amorphous SiO₂ with 4.1 OH/nm², reaction [C4H9O3P]H* + MoO2Cl2 → [C4H9O3P]MoO2Cl* + HCl at a full inhibitor layer of butylphosphonic acid (bound by BuPO3H2 + OH* → PC4H10O3* + H2O; 3.4 per nm²), less one molecule per cell,, at a gas pressure of 10 Pa, in a 1.45 nm² simulation cell by transition-state theory on optB88-vdW//r²SCAN+rVV10 (remark: not checked against measurements; a chelated product may be lower; one patch of a glass that a learned potential made; the slab has a lower form; with estimated vibrations) → Arrhenius desorption energy E_des of the gaseous product, T = 400 °C 0.42 eV, base-10 logarithm of the product desorption rate constant in s⁻¹ at 400 °C 11.9
amorphous HfO₂ with 6.7 OH/nm², reaction O-H* + MoOF4 → O-MoOF3* + HF, at a gas pressure of 10 Pa, in a 1.19 nm² simulation cell by transition-state theory on optB88-vdW//r²SCAN+rVV10 (remark: not checked against measurements; one patch of a glass that a learned potential made) → Arrhenius desorption energy E_des of the gaseous product, T = 250 °C 0.64 eV, base-10 logarithm of the product desorption rate constant in s⁻¹ at 250 °C 10.8
amorphous Si3N4 with 4.3 NH2 and 4.3 NH per nm², reaction N-H* + SiMe2(nOct)(NMe2) → N-SiMe2(nOct)* + HNMe2 (SiMe2(nOct)(NMe2) = (dimethylamino)dimethyl(octyl)silane), 2.33 nm² cell, gas at 10 Pa by transition-state theory on r²SCAN+rVV10 (remark: not checked against measurements; its edge-sharing tetrahedra may be unusually reactive; one patch of a glass that a learned potential made; the slab has a lower form) → Arrhenius desorption energy E_des of the gaseous product, T = 250 °C 0.43 eV, log10 of the product desorption prefactor in s⁻¹ (250 °C) 16.9, base-10 logarithm of the product desorption rate constant in s⁻¹ at 250 °C 12.8
amorphous Al₂O₃ with 7.2 OH/nm², reaction O-H* + AlMe2(OiPr) → O-AlMe2* + iPrOH (AlMe2(OiPr) = isopropoxodimethylaluminium) at a full inhibitor layer of (dimethylamino)trimethylsilane (bound by SiMe3(NMe2) + H* → SiC3H9* + C2H7N; 2.7 per nm²), at a gas pressure of 10 Pa, in a 1.11 nm² simulation cell by transition-state theory on ωB97M-V//r²SCAN+rVV10 (remark: not checked against measurements; one patch of a glass that a learned potential made; the slab has a lower form; with estimated vibrations) → Arrhenius desorption energy E_des of the gaseous product, T = 250 °C 0.94 eV, base-10 logarithm of the product desorption rate constant in s⁻¹ at 250 °C 9.0
Cu₂O(100) with 5.6 bridging OH/nm² (model of native copper oxide), reaction O-H* + MoOF4 → O-MoOF3* + HF, at a gas pressure of 10 Pa, in a 1.43 nm² simulation cell by transition-state theory on HSE06-D3(BJ)//r²SCAN+rVV10 (remark: not checked against measurements; its electronic state is in doubt) → Arrhenius desorption energy E_des of the gaseous product, T = 250 °C 0.39 eV, base-10 logarithm of the product desorption rate constant in s⁻¹ at 250 °C 11.8
amorphous TiO₂ with 4.1 OH/nm², reaction C5H7O2* + H* → Hacac at a full inhibitor layer of acetylacetone (enol) (bound by Hacac + OH* → C5H7O2* + H2O; 2.0 per nm²), surface cell area 1.46 nm² by transition-state theory on ωB97M-V//r²SCAN+rVV10 (remark: r2SCAN+rVV10 missed its lab check on layers' densities and losses; one patch of a glass that a learned potential made) → Arrhenius desorption energy E_des of the gaseous product, T = 250 °C 1.60 eV, base-10 logarithm of the product desorption rate constant in s⁻¹ at 250 °C 2.7
amorphous Ta₂O₅ with 4.7 OH/nm², reaction O-H* + Ru(EtCp)2 → O-Ru(EtCp)* + EtCpH (Ru(EtCp)2 = bis(ethylcyclopentadienyl)ruthenium) at a full inhibitor layer of bis(dimethylamino)dimethylsilane (bound by SiMe2(NMe2)2 + H* → SiC4H12N* + C2H7N; 3.1 per nm²), less one molecule per cell,, at a gas pressure of 10 Pa, in a 1.27 nm² simulation cell by transition-state theory on ωB97M-V//r²SCAN+rVV10 (remark: not checked against measurements; one patch of a glass that a learned potential made; the slab has a lower form; with estimated vibrations) → Arrhenius desorption energy E_des of the gaseous product, T = 250 °C 1.21 eV, base-10 logarithm of the product desorption rate constant in s⁻¹ at 250 °C 8.0
Si(100)-(2×1):H with one H per dimer atom, reaction Si-H* + RuCpEt(CO)2 → Si-RuEt(CO)2* + CpH (RuCpEt(CO)2 = dicarbonyl(cyclopentadienyl)(ethyl)ruthenium), at a gas pressure of 10 Pa, in a 1.18 nm² simulation cell by transition-state theory on rev-vdW-DF2//r²SCAN+rVV10 (remark: not checked against measurements) → Arrhenius desorption energy E_des of the gaseous product, T = 250 °C 0.51 eV, base-10 logarithm of the product desorption rate constant in s⁻¹ at 250 °C 12.8